{"formula": "amorphous In-Ga oxide (In:Ga = 1:2)", "case": "O atom (bonded to 3 Ga; 2.74 Å from the defect) at an O vacancy holding one H (charge -1; as H on metal; the missing O was bonded to 3 Ga; nearest metals Ga at 1.6 Å, Ga at 2.1 Å, Ga at 2.9 Å, In at 3.1 Å and In at 3.4 Å)", "xc": "r2SCAN", "remark": "such values missed their lab check; a learned potential made the glass; metals trap two of the electrons, and in HSE06 such forms are almost never as stable as charge +1; includes a lasting rearrangement of the glass", "quadrupole coupling C_Q of ¹⁷O [MHz]": 6.73, "field-gradient asymmetry η": 0.16}
{"formula": "amorphous In-Ga-Zn oxide (In:Ga:Zn = 3:1:1)", "case": "Ga atom (neighbours O at 1.86, 1.87, 1.88 and 1.89 Å; nearest metal Ga at 2.98 Å; 3.97 Å from the defect) at an O vacancy with one H 3.0 Å away (charge 0; as H on metal; the missing O was bonded to 2 In, 1 Ga and 1 Zn; the metals nearest to the vacant site are In at 2.0 Å, In at 2.1 Å, In at 2.5 Å, Zn at 2.6 Å and Ga at 3.2 Å)", "xc": "LAK on r2SCAN geometries", "remark": "not checked against measurements; a learned potential made the glass; the isotropic part lacks core polarization; this form is never the stable one in HSE06", "isotropic ⁶⁹Ga hyperfine coupling [MHz]": 45.6, "principal ⁶⁹Ga hyperfine value (smallest in size) [MHz]": 41.9, "principal ⁶⁹Ga hyperfine value (middle in size) [MHz]": 42.1, "principal ⁶⁹Ga hyperfine value (largest in size) [MHz]": 52.7}
{"formula": "β-Ga2O3", "sg": "C2/m", "case": "Ca on Ga's site next to Hf on Ga's site, in its lowest form at each charge", "xc": "DD-r2SCAN", "remark": "not checked against measurements", "lowest principal value of the elastic dipole (positive if it expands the crystal) (charge 0) [eV]": 22.7, "middle principal value of the elastic dipole (positive if it expands the crystal) (charge 0) [eV]": 25.3, "highest principal value of the elastic dipole (positive if it expands the crystal) (charge 0) [eV]": 28.3}
{"formula": "Si dangling bond back-bonded to three Si atoms near the HfSiO4/Si(001) interface", "case": "0.5 Å into the Si from interface 2, the lower (001) face of Si against HfSiO4, total charge 0, reaction: Si• + H2O → Si-OH + H", "xc": "LC-ωPBE", "remark": "one path at one site in one model; the released atom ends up bonded, not free; an end point may not be fully relaxed; the path dips below its start; not checked against measurements", "reaction energy (final less initial state) [eV]": -0.23}